DFT results

compound, case, theory, remark, E_rel with respect to F_ads [eV]
interstitial F in the subsurface region of the Si-terminated C49 TiSi2(021) surface, "axes a < c < b, the most weakly bound atom of an adsorbed layer of 9.8 F atoms/nm² (8 per cell), with the others left on the surface, most stable site up to 2.37 Å deep", BEEF-vdW on rescaled rev-vdW-DF2 geometries, "the same calculation in rev-vdW-DF2 missed its lab check on pure metals; the real surface would probably be partly covered by its own adatoms; a host atom moved far off its site; metastable, as a structure with a displaced host atom lies lower", 3.31